Computed values

crystal, space group, case, theory, result
monoclinic Ba8Pt3Pd2, C2/m, "neutral V_Pt center (site 1 of 2), 26-atom cell", DFT-PBEsol, density of states within about 0.4 eV of the Fermi energy 0.536 states/eV per atom
IrCoGe2, Fm-3m, -, DFT (LDA), net magnetization 0.31 μB per atom
CdO, -, "thin (101)-oriented layer, about 10 Å thick, with Mg for the outermost Cd", HISS, CBM depth below vacuum 3.78 eV
monoclinic Sc4Al3N7, Cm, "neutral V_N center (site 3 of 7), 42-atom cell", DFT-HSE06, calculated largest spacing between adjacent energy levels near the Fermi level 0.830 eV; calculated HOMO-LUMO gap 0.000 eV